Simulation summary

HSE06+D3 gives C₆H₈O₅ (space group P2/c, monoclinic) (2 GPa) a longest distance from C to its first shell of neighbours of 1.388 Å and a change in volume of -8.005 %. r²SCAN predicts that titanium dioxide(H) (remark: doubtful) has a hole mass (harmonic mean over directions) of 2.030 m_e. Experiment gives TiO2 (anatase, I41/amd) a hole mass of 0.8 m_e (298 K).